formula	case	method	remark	decadic logarithm of the forward rate constant in 1/s, corrected for zero-point energy, at 125 °C	decadic logarithm of the forward rate constant in 1/s, corrected for zero-point energy, at 400 °C
•C≡Si3 defect near the interface of SiO2 on polar-face 4H-SiC in model 3	0.8 Å into the 4H-SiC from interface 2, the C face, (000-1), of 4H-SiC against SiO2, total charge +1, reaction: C-H + H on an anion → bare C + H2	r²SCAN + transition-state theory with a kT/h prefactor	one path at one site in one model; the same calculation in HSE06 missed its lab check	-11.4	-1.3